Q: What does GGA-PBEsol give for the fcc Cu Σ99 [1-10](771) symmetric tilt grain boundary (remark: not checked against measurements)?
A: The work of separation is 3.13 J/m².

Task: estimate the RPBE result for the bcc-W Σ17(410) STGB ([001] tilt axis) (remark: not checked against measurements).
Answer: work of separation 4.88 J/m²